Au5Ba2Ge3 in P-4m2, #115, V_Au^{0} (site 4 of 4), periodic cell with 30 atoms by DFT-r2SCAN -> D(E) averaged from about 0.4 eV below to about 0.4 eV above EF 0.331 states/eV per atom
GaMnCuS3 in P1, #1, Cu_S^{0} (next to 2 Cu, 1 Ga and 1 Mn), periodic cell with 36 atoms by DFT-HSE06 (remark: doubtful) -> calculated width of the largest electronic gap close to EF 1.057 eV
lead titanium oxide in P21/m, #11 by HSE06+D3 -> calculated energy band gap 3.2 eV
Al3Pd5 in Pbam, #55 by HISS -> D(E) averaged from about 0.4 eV below to about 0.4 eV above EF 0.247 states/eV per atom
La2Cl5At in Pm, #6 by r2SCAN+D3(BJ)-ATM -> calculated width of the largest electronic gap close to EF 3.162 eV, calculated highest occupied to lowest unoccupied eigenvalue gap 3.162 eV
CaCuAl in P31m, Ga substituting for Al, 1 in 9 by DFT-PBEsol -> substitutional energy -0.2 eV
Y2CI2 in P-3m1, #164, freestanding sheet, 3L by optB86b-vdW -> conduction-band effective mass 0.31 m0
(100) NaPSe3 surface in P-1, #2, thickness t = 11.8 Å by DFT-HSE06 -> EA 3.9 eV